First-principles data

- bare α-Al2O3(0001), surface Al atom (bonded to 3 O, and to C of the adsorbate; 0.3 Å above the adsorbate-free surface's top heavy atom) beside intact adsorbed Pt(MeCp)Me3, coverage 0.73 per nm²: r²SCAN ΔSCF on r²SCAN+rVV10 geometries (remark: its lab check passed, but had no case like this; its calibration, in a metal, may not carry over) Al 2p3/2 XPS peak position on a binding-energy scale zeroed at the adsorbate-free surface's vacuum level and calibrated with one measured line 78.14 eV